Calculated properties

[DFT-HSE06] BaSr₃O₃ (No. 44), +1% isotropic strain within the (001) plane: volume = 27.8 Å³/atom
[DFT-r2SCAN] Ta₆V₂Au (No. 71): density = 15.08 g/cm³, mean distance to the nearest neighbour = 2.768 Å, lattice constant a = 3.371 Å, lattice constant b = 9.456 Å, lattice constant c = 9.569 Å, mean distance from the Au site to its 14 nearest neighbours = 3.015 Å
[rVV10] C₈H₁₈As₂O₄ (No. 12) (remark: without LO-TO splitting): highest zone-center phonon = 3110 cm-1
[DFT-r2SCAN] rosiaite (PbSb₂O₆), at 5 GPa: lattice constant a = 5.286 Å, lattice constant c = 5.217 Å, density = 7.191 g/cm³, mean distance to the nearest neighbour = 2.045 Å, shortest distance from Pb to its first shell of neighbours = 2.511 Å, longest distance from Pb to its first shell of neighbours = 2.511 Å [lab value: PbSb2O6 (PbSb2O6 type, P-31m) at ambient pressure: a = 5.3, c = 5.37 Å]
[DFT-r2SCAN] TiVGe (No. 139): density of states within about 0.2 eV of the Fermi level = 0.519 states/eV per atom
[DFT-HSE06] NiAuAgSn₂ (No. 156): density of states within about 0.2 eV of the Fermi level = 0.253 states/eV per atom
[PET-MAD-S 1.6+D3(BJ) (machine-learned potential)] AsSe₂ (No. 12), at 8 GPa: volume = 20.0 Å³/atom
[DFT-r2SCAN] K₆OSe₂ (No. 164): onset of strong absorption (10 per μm) = 3.236 eV, reflectance at 589 nm = 12.37 %, refractive index at 589 nm = 2.085, extinction coefficient at 589 nm = 0.011, refractive index at 193 nm = 1.374, extinction coefficient at 193 nm = 1.520